Calculated properties

rev-vdW-DF2 gives a slab model of the (100) surface of CaK$_{2}$Br$_{4}$ (≈12-Å-thick layer with the outermost Br substituted by I, indices in the ordered crystal's lattice basis) an ionization energy of 5.96 eV.

MACE-MPA-0 (machine-learned potential) predicts that Sn substituting for Al in HfRuCoAl (F-43m) (1 in 8) has a substitution energy of 0.86 eV.